[HSE06 on r2SCAN geometries] a-InGaZnO (In:Ga:Zn = 2:2:1), O atom (bonded to 1 In, 1 Ga and 2 Zn; 3.64 Å from the defect) at interstitial H (charge -1; as H on metal; nearest metals Zn at 1.9 Å, In at 1.9 Å, In at 2.1 Å, In at 3.2 Å and In at 3.3 Å) (remark: such values missed their lab check; a learned potential made the glass; usually not the lowest form at this charge): NQCC C_Q for ¹⁷O = 4.49 MHz
[B3LYP-D4/C-PCM] third saddle point along the reaction path for In–P bond rupture by HF in water-solvated In(OH)₂(H₂O)-PH₂ (cluster model for InP), no further explicit waters, etchant at 1 mol/L, a path on which the metal first binds the new group; at this point: In-P breaks: d(In–P) for the bond to the leaving group = 3.660 Å, imag. freq. (abs. value) = 100 1/cm
[r2SCAN+rVV10] atomic O adsorbed on hydroxylated α-Al2O3(0001), with 5.1 terminal OH and 5.1 bridging OH per nm², surface coverage 0.73 /nm² (remark: not checked against measurements; a bond of the surface opens): ΔE_ads (negative means binding) = -1.89 eV, adsorption energy per half O₂ molecule consumed, free O₂ as reference = 0.95 eV
[scalar-relativistic PBE0] an isolated pair of neutral C and Kr atoms, lowest electronic state found, head-on collision, by centre-of-mass energy (remark: not checked against measurements): distance of closest approach at 1 eV = 1.794 Å, distance of closest approach at 3 eV = 1.571 Å, distance of closest approach at 10 eV = 1.313 Å, distance of closest approach at 30 eV = 1.082 Å, distance of closest approach at 100 eV = 0.829 Å, distance of closest approach at 300 eV = 0.592 Å